LaRh2Pt (space group R-3m) was studied in r2SCAN meta-GGA, where its enthalpy of formation equals -0.8 eV atom⁻¹.

Within r2SCAN meta-GGA, orthorhombic ScMnCo (space group No. 74) is found to have an enthalpy of formation of -0.2 eV atom⁻¹.

Within r2SCAN meta-GGA, rhombohedral Cd<sub>2</sub>PaVO<sub>6</sub> (space group No. 146) is found to have an enthalpy of formation of -2.5 eV atom⁻¹.

Within r2SCAN meta-GGA, hexagonal Nb<sub>3</sub>CuAl<sub>3</sub>Si<sub>2</sub> (space group No. 189) is found to have an enthalpy of formation of -0.5 eV atom⁻¹.

Within r2SCAN+rVV10, Ag2CuBrCl2 (space group Cmc21) is found to have an enthalpy of formation of -0.5 eV atom⁻¹.

monoclinic K<sub>2</sub>Li<sub>2</sub>NpSe<sub>4</sub> (space group No. 12) was studied in r2SCAN+rVV10, where its enthalpy of formation equals -1.6 eV atom⁻¹.

Within r2SCAN+rVV10, triclinic KLaVS<sub>4</sub> (space group No. 2) is found to have an enthalpy of formation of -1.7 eV atom⁻¹.

cubic Ca<sub>3</sub>Ni<sub>4</sub>Ge<sub>4</sub> (space group No. 217) was studied in r2SCAN meta-GGA, where its enthalpy of formation equals -0.6 eV atom⁻¹.

hexagonal La<sub>3</sub>Pd<sub>2</sub>In<sub>3</sub> (space group No. 189) was studied in r2SCAN meta-GGA, where its enthalpy of formation equals -0.8 eV atom⁻¹.

rhombohedral Cs<sub>3</sub>Tl<sub>3</sub>VI<sub>8</sub> (space group No. 166) was studied in r2SCAN+U+rVV10, where its enthalpy of formation equals -1.1 eV atom⁻¹.

monoclinic KTl<sub>2</sub>PaI<sub>8</sub> (space group No. 10) was studied in r2SCAN+rVV10, where its enthalpy of formation equals -1.0 eV atom⁻¹.

Within r2SCAN+rVV10, LaBrCl2 (space group P21/m) is found to have an enthalpy of formation of -2.7 eV atom⁻¹.

Within r2SCAN+rVV10, triclinic C<sub>12</sub>H<sub>8</sub>O<sub>4</sub>N<sub>2</sub> (space group No. 2) is found to have an enthalpy of formation of -0.3 eV atom⁻¹.

tetragonal Sc<sub>4</sub>TaRh<sub>5</sub> (space group No. 123) was studied in r2SCAN meta-GGA, where its enthalpy of formation equals -0.9 eV atom⁻¹.

K3Pu3SbS8 (space group R-3m) was studied in r2SCAN+rVV10, where its enthalpy of formation equals -1.6 eV atom⁻¹.

hexagonal TmAlCO (space group No. 186) was studied in r2SCAN meta-GGA, where its enthalpy of formation equals -1.9 eV atom⁻¹.

Within r2SCAN meta-GGA, tetragonal Ta<sub>2</sub>Nb<sub>2</sub>Mn (space group No. 139) is found to have an enthalpy of formation of 0.0 eV atom⁻¹.

Tl3TbAs2O6 (space group P-3m1) was studied in r2SCAN meta-GGA, where its enthalpy of formation equals -1.7 eV atom⁻¹.

monoclinic TlUBr<sub>5</sub> (space group No. 15) was studied in r2SCAN+U, where its enthalpy of formation equals -1.4 eV atom⁻¹.

Within r2SCAN meta-GGA, orthorhombic BaNi<sub>2</sub>Ga<sub>2</sub> (space group No. 70) is found to have an enthalpy of formation of -0.4 eV atom⁻¹.

Cl5FRb2U (space group Cm) was studied in r2SCAN+U, where its enthalpy of formation equals -2.5 eV atom⁻¹.

Within r2SCAN+rVV10, rhombohedral HgSn<sub>2</sub>I<sub>4</sub> (space group No. 166) is found to have an enthalpy of formation of -0.4 eV atom⁻¹.

Within r2SCAN meta-GGA, Mg2Ni3Sn3 (space group P63/mcm) is found to have an enthalpy of formation of -0.1 eV atom⁻¹.

Within r2SCAN meta-GGA, monoclinic Ca<sub>2</sub>LaScS<sub>4</sub> (space group No. 10) is found to have an enthalpy of formation of -2.3 eV atom⁻¹.

Within r2SCAN meta-GGA, hexagonal SrYPd<sub>4</sub>In<sub>2</sub> (space group No. 187) is found to have an enthalpy of formation of -0.8 eV atom⁻¹.

Within r2SCAN meta-GGA, Ba2Au6ZnGa (space group R-3m) is found to have an enthalpy of formation of -0.6 eV atom⁻¹.

triclinic C<sub>2</sub>H<sub>14</sub>F<sub>4</sub>N<sub>2</sub>O<sub>2</sub>V (space group No. 2) was studied in r2SCAN+U+rVV10, where its enthalpy of formation equals -1.1 eV atom⁻¹.

SrSn4Te5 (space group Immm) was studied in r2SCAN+rVV10, where its enthalpy of formation equals -0.6 eV atom⁻¹.

orthorhombic TlLuBeS<sub>3</sub> (space group No. 63) was studied in r2SCAN meta-GGA, where its enthalpy of formation equals -1.5 eV atom⁻¹.

orthorhombic Y<sub>3</sub>RhSe<sub>2</sub> (space group No. 71) was studied in r2SCAN meta-GGA, where its enthalpy of formation equals -1.6 eV atom⁻¹.

monoclinic Sc<sub>4</sub>Hf<sub>2</sub>Sn<sub>3</sub>N<sub>3</sub> (space group No. 15) was studied in r2SCAN meta-GGA, where its enthalpy of formation equals -1.3 eV atom⁻¹.

Within r2SCAN meta-GGA, tetragonal TiCoPdZn (space group No. 99) is found to have an enthalpy of formation of -0.4 eV atom⁻¹.